First-principles data

## NaY2OF5 (space group P3m1)
r2SCAN results
net magnetic moment: 0.00 μB per atom

## 2H-SrNiO3
r²SCAN+rVV10 results
net magnetic moment: 0.00 μB per atom

## Ca24Mg7PtO32 (space group C2/m, no. 12)
PBE0 results
net magnetic moment: 0.03 μB per atom

## RbZn3RhSe5 (space group R3m, no. 160)
HSE06 results
net magnetic moment: 0.00 μB per atom

## Zn2GaMo3O8 (space group P4_32_12, no. 96)
r²SCAN+U results
net magnetic moment: 0.00 μB per atom

## FeTi3TaO10 (space group Imma, no. 74)
r²SCAN+U results
net magnetic moment: 0.00 μB per atom

## Ta9Hg3N4 (space group P-31m, no. 162)
r2SCAN results
net magnetic moment: 0.00 μB per atom

## Ni3W7O20 (space group C2/m, no. 12)
r2SCAN results
net magnetic moment: 0.00 μB per atom